Simulation summary

Ti2CGe in R-3m, neutral C vacancy, 28-atom cell, from the pure elements / r2SCAN / formation energy 3.13 eV
Pt9Fe2Cr in #123, neutral Fe monovacancy (V(Fe)), 48-atom simulation cell, with respect to the elemental phases / PBEsol (remark: not the ground state) / formation energy 1.04 eV
SrCa2ZnN in P4/mmm, neutral Zn vacancy, 30-atom cell, from the pure elements / PBEsol / formation energy 0.36 eV
Hf4BC3 in #221, neutral C interstitial (C(i)), 32-atom simulation cell, with respect to the elemental phases / rSCAN (remark: doubtful: it includes the strain energy of another functional's geometry) / formation energy 0.59 eV
TiRuIrSn in I-4m2, neutral Ir-on-Ru antisite, 32-atom cell, from the pure elements / optB88-vdW (remark: doubtful: it includes the strain energy of another functional's geometry) / formation energy -0.13 eV
Au2Pt3 in #164, neutral interstitial C (C(i)), Au-rich limit, 35-atom supercell / HSE06 (remark: doubtful: it includes the strain energy of another functional's geometry) / formation energy 0.34 eV
Ga4NiRh3Ca2 in #115, neutral Ga-on-Ca antisite defect (Ga(Ca)), 30-atom simulation cell, with respect to the elemental phases / PBEsol / formation energy 1.85 eV
Ir3MoZr4 in #139, neutral Ir-on-Zr antisite defect (Ir(Zr)), 32-atom simulation cell, with respect to the elemental phases / r2SCAN+D3(BJ)-ATM / formation energy 2.43 eV
BiNiSe in #198, neutral Se-on-Bi antisite defect (Se(Bi)), 24-atom simulation cell, with respect to the elemental phases / LDA (remark: doubtful: it includes the strain energy of another functional's geometry) / formation energy 0.47 eV
PbTa2K3O9 in #164, neutral Ta interstitial (Ta(i)), 30-atom simulation cell, with respect to the elemental phases / r2SCAN+rVV10 / formation energy -4.69 eV
ZrHfGe2As2 in #99, neutral Hf monovacancy (V(Hf)), 24-atom simulation cell, with respect to the elemental phases / LDA (remark: doubtful: it includes the strain energy of another functional's geometry) / formation energy 5.13 eV
ZrHfCTe in #186, neutral Te monovacancy (V(Te)), 32-atom simulation cell, with respect to the elemental phases / r2SCAN+SOC / formation energy 2.84 eV
Ni4Y2Ge3Si in #115, neutral Ge-on-Ni antisite defect (Ge(Ni)) (site 1 of 3), 30-atom simulation cell, with respect to the elemental phases / LDA (remark: doubtful: it includes the strain energy of another functional's geometry) / formation energy 0.56 eV
Cu4CaSi3 in #123, neutral Si monovacancy (V(Si)) (5-fold site), 32-atom simulation cell, with respect to the elemental phases / PBEsol / formation energy 2.08 eV
W2NbTiN4 in #38, neutral W monovacancy (V(W)) (site 2 of 2), 24-atom simulation cell, with respect to the elemental phases / WC (remark: doubtful: it includes the strain energy of another functional's geometry) / formation energy 0.87 eV
NbAgIn2 in P4/mmm, neutral Nb interstitial, 32-atom cell, from the pure elements / MACE-MPA-0 (machine-learned potential) / formation energy 4.03 eV
GaCuSrSi2 in #119, neutral Cu-on-Si antisite defect (Cu(Si)), 25-atom simulation cell, with respect to the elemental phases / HSE06 (remark: doubtful: it includes the strain energy of another functional's geometry) / formation energy -0.12 eV
PtRuCaSi2 in #119, neutral Ru-on-Pt antisite defect (Ru(Pt)), 25-atom simulation cell, with respect to the elemental phases / HSE06 (remark: doubtful: it includes the strain energy of another functional's geometry) / formation energy 0.61 eV
SnSi4Ge5 in Imm2, neutral Sn-on-Ge antisite (site 5 of 5), 30-atom cell, from the pure elements / LDA (remark: doubtful: it includes the strain energy of another functional's geometry) / formation energy 0.11 eV
HfTa4VC4 in R-3m, neutral V-on-Hf antisite, 40-atom cell, from the pure elements / r2SCAN+D3(BJ)-ATM+SOC (remark: doubtful: it includes the strain energy of another functional's geometry) / formation energy 1.60 eV
ordered Sn0.1Ge0.3Si0.6 in #44, neutral Ge monovacancy (V(Ge)) (site 3 of 3), 30-atom simulation cell, with respect to the elemental phases / SevenNet-0 (machine-learned potential) (remark: doubtful: a label or description may not fit the structure that was computed) / formation energy 0.87 eV
Sn3GeSi2 in #8, neutral Sn monovacancy (V(Sn)) (site 3 of 6), 36-atom simulation cell, with respect to the elemental phases / LAK (remark: doubtful: it includes the strain energy of another functional's geometry) / formation energy 1.73 eV
ordered Sr0.75Ca0.25F2 in #139, neutral Sr monovacancy (V(Sr)) (site 2 of 2), 48-atom simulation cell, with respect to the elemental phases / SevenNet-0 (machine-learned potential) / formation energy 12.34 eV
Ag4Au7Pd in #2, neutral Pd-on-Ag antisite defect (Pd(Ag)) (next to 3 Ag, 8 Au and 1 Pd), 24-atom simulation cell, with respect to the elemental phases / r2SCAN+D3(BJ)-ATM (remark: doubtful: it includes the strain energy of another functional's geometry) / formation energy -0.10 eV
Au3InSbBi in #11, neutral Bi monovacancy (V(Bi)), 24-atom simulation cell, with respect to the elemental phases / rev-vdW-DF2 (remark: doubtful: it includes the strain energy of another functional's geometry) / formation energy 0.28 eV
magnesium hafnate in #148, neutral interstitial Xe (Xe(i)), 70-atom simulation cell, with respect to the elemental phases / AM05 (remark: doubtful: it includes the strain energy of another functional's geometry) / formation energy 9.99 eV
W2Ta2SSe7 in #156, neutral Ta monovacancy (V(Ta)) (site 1 of 2), 48-atom simulation cell, with respect to the elemental phases / LDA (remark: doubtful: it includes the strain energy of another functional's geometry) / formation energy 3.90 eV
CuRuSrO5 in #15, neutral Ru-on-Cu antisite defect (Ru(Cu)), 32-atom simulation cell, with respect to the elemental phases / HSE06 (remark: doubtful: it includes the strain energy of another functional's geometry) / formation energy -2.78 eV
NbW3Mo2C3 in P3m1, neutral Mo vacancy (site 1 of 2), 36-atom cell, from the pure elements / SevenNet-0 (machine-learned potential) / formation energy 2.22 eV
HgCd2Te3 in #115, neutral Te monovacancy (V(Te)) (site 2 of 3), 24-atom simulation cell, with respect to the elemental phases / HSE06 (remark: doubtful: it includes the strain energy of another functional's geometry) / formation energy 1.76 eV
Hf6RhSn2 in P-62m, neutral Sn vacancy, 27-atom cell, from the pure elements / PBEsol / formation energy 3.56 eV
Bi2PdZr6 in #157, neutral Zr monovacancy (V(Zr)) (13-fold site), 27-atom simulation cell, with respect to the elemental phases / PET-OMAD-S (machine-learned potential) / formation energy 2.26 eV